SCAN run on orthorhombic VAg₃S₂Te₂ in Cmm2, orthorhombic (remark: doubtful: it includes the strain energy of another functional's geometry) finished: formation energy from the elements = -0.33 eV atom⁻¹
DFT-PBEsol run on Rh2As in Fm-3m finished: formation energy from the elements = -0.46 eV atom⁻¹
SCAN run on cubic SnAuHf in F4̄3m, cubic finished: formation energy from the elements = -0.45 eV atom⁻¹
SevenNet-0 (machine-learned potential) run on monoclinic BiCaO₂Cl in P2₁/m, monoclinic finished: formation energy from the elements = -2.09 eV atom⁻¹
MS0 run on tetragonal AlNb₂Ta in P4/mmm, tetragonal finished: formation energy from the elements = -0.17 eV atom⁻¹
DFT (r2SCAN) run on VP in P-6m2 finished: formation energy from the elements = -0.86 eV atom⁻¹ [experiment: VP (P63/mmc): formation enthalpy = -255.2 kJ/mol (298 K, relative to red phosphorus)]
rVV10 run on NaAlP2Se3S3 in P1 finished: formation energy from the elements = -0.60 eV atom⁻¹
SG4 run on cubic AgBa₄ in Pm3̄m, cubic finished: formation energy from the elements = -0.03 eV atom⁻¹